DFT results

Crystal; Symmetry; System; Functional; Remark; Result
ScAlCO; P63mc, No. 186; -; HSEsol; -; net magnetic moment μ 0.0 μB per atom
HfZr5C5; Cm, No. 8; -; r2SCAN; -; "theoretical density 7.37 g/cm^3; formation energy with respect to competing phases 1 meV per atom; cohesive energy (E_coh) 7.61 eV per atom; DOS at EF 0.23 per eV per atom"
Pm-3m NdHg(100) on Ima2 Ca2Al2O5(110); -; -; r2SCAN+rVV10 with HSE06 band edges; "this method failed a lab check: a barrier's change between two metals on one substrate; 4f levels left out"; "n-SBH 1.08 eV; p-SBH 4.20 eV"
CoPt(100)/Bi2Se3(0001) contact; -; -; r2SCAN+rVV10 with HSE06 band edges; this method failed a lab check: a barrier's change between two metals on one substrate; p-SBH 0.0933 eV
Ir(001) on ZrO2(110) (polar orthorhombic hafnia structure); -; -; r2SCAN+rVV10; this method failed a lab check: a work of adhesion's change between two substrates; "work of separation W_sep 1.84 J/m^2; work of adhesion (lesser of the work of separation and twice the metal surface energy) 1.84 J/m^2; wetting angle 119 deg"
Sb2Te3(0001) grown on AgGaTe2(101); -; -; r2SCAN+rVV10; -; "work of separation W_sep 0.239 J/m^2; minimum interfacial distance 2.89 angstrom; interface dipole (ID) -0.221 eV"
Ge(110)/La2Zr2O7(110) heterojunction; -; -; r2SCAN+rVV10 with HSE06 band edges; -; "Ev(Ge) - Ev(La2Zr2O7) 3.77 eV; Ec(Ge) - Ec(La2Zr2O7) -1.11 eV"
Ru(0001) on PbF2(111) (fluorite structure); -; -; r2SCAN+rVV10 with HSE06 band edges; -; n-SBH 2.43 eV
Sr2Si(001)/KH(100) heterojunction, coincidence cell 2; -; -; r2SCAN+rVV10 with HSE06 band edges; -; "Ev(Sr2Si) - Ev(KH) 3.83 eV; Ec(Sr2Si) - Ec(KH) 0.116 eV"
CrB(010) grown on Ca4Sb2O(001); -; -; r2SCAN+rVV10; this method failed a lab check: work of separation; work of separation W_sep 1.67 J/m^2
AlInN2(010) [wurtzite (10-10)] grown on Bi2O2Se(101), coincidence cell 3; -; -; r2SCAN+rVV10; -; "work of separation W_sep 0.973 J/m^2; minimum interfacial distance 2.21 angstrom; interface dipole (ID) 0.765 eV"
P42/mnm MoO2(101) on P21/c Pb2O3(10-2); -; -; r2SCAN+rVV10 with HSE06 band edges; this method failed a lab check: a barrier's change between two metals on one substrate; "n-SBH 0.109 eV; p-SBH 1.88 eV"
F-43m GaAs(110) on I-42d AgAlTe2(101); -; -; r2SCAN+rVV10; -; "work of separation W_sep 0.401 J/m^2; minimum interfacial distance 2.48 angstrom; interface dipole (ID) -0.0156 eV"
Ca(111) grown on K2PtS2(011); -; -; r2SCAN+rVV10; this method failed a lab check: work of separation; work of separation W_sep 0.613 J/m^2
In0.0625Ga0.9375N/In0.25Al0.1875Ga0.5625N interface (substrate: GaN(0001)); -; -; HSE06 with spin–orbit coupling; this method failed a lab check: barrier for holes; Ev(In0.0625Ga0.9375N) - Ev(In0.25Al0.1875Ga0.5625N) 0.00179 eV
Fm-3m CaF2(111) on R-3m KPrTe2(0001); -; -; r2SCAN+rVV10; -; "work of separation W_sep 0.173 J/m^2; minimum interfacial distance 2.67 angstrom; interface dipole (ID) 0.173 eV"
spinel ZnIn2O4; -; -; derived from HSE06 and from an estimate of the branch point (r2SCAN); -; shifted branch point energy EBP above the conduction band edge 0.493 eV
SrSnO3(001) grown on SnO2(100); -; -; r2SCAN+rVV10; -; "work of separation W_sep 2.32 J/m^2; minimum interfacial distance 2.00 angstrom; interface dipole (ID) -1.69 eV"
In0.3125Ga0.6875As/Al0.8125Ga0.1875As0.875Sb0.125 on GaAs(001); -; -; HSE06 with spin–orbit coupling; -; "Ec(Al0.8125Ga0.1875As0.875Sb0.125) - Ec(In0.3125Ga0.6875As) 0.432 eV; Ev(In0.3125Ga0.6875As) - Ev(Al0.8125Ga0.1875As0.875Sb0.125) 0.312 eV; calculated Eg(In0.3125Ga0.6875As) 0.878 eV; calculated Eg(Al0.8125Ga0.1875As0.875Sb0.125) 1.62 eV"
MnNi5; Cmmm, No. 65; compare: mixture; LDA; -; "volume in the local-density approximation 10.22 A^3/atom; LDA formation energy -0.009 eV per atom; maximum local magnetic moment (LDA) 2.62 μ_B"
TcSi3/a-HfO2 interface; -; -; r2SCAN; "a learned potential made the glass; this method failed a lab check: effective work function on HfO₂"; metal gate effective work function 3.87 eV
ZrS(001) grown on LaNi2(100); -; -; r2SCAN+rVV10; -; "work of separation W_sep 1.72 J/m^2; minimum interfacial distance 2.31 angstrom; contact potential Vc -0.0841 eV"
Au(100) grown on CaTe(100), coincidence cell 2; -; -; r2SCAN+rVV10; this method failed a lab check: work of separation; work of separation W_sep 1.05 J/m^2
P-3m1 BaMg2P2(0001) on P-3m1 BaMg2Bi2(0001); -; -; r2SCAN+rVV10 with HSE06 band edges; -; "Ev(BaMg2P2) - Ev(BaMg2Bi2) -1.14 eV; Ec(BaMg2P2) - Ec(BaMg2Bi2) 0.0494 eV"